DFT results

Task: estimate the PBEsol result for TaAlN₂O (C2/m) ((001) biaxial strain, ε = +1.6%).
Answer: theoretical band gap 1.2 eV

Task: estimate the PBEsol result for SnCdS₂ (tin cadmium sulfide) (P4/mmm) (uniaxial strain ε = +2% along [100]).
Answer: density of states within about 0.2 eV of the Fermi level 0.187 states/eV per atom, mean Fermi velocity 6.673 10⁵ m/s, energy relative to the unstrained cell 1.421 meV/atom and uniaxial stress, positive in tension 1.169 GPa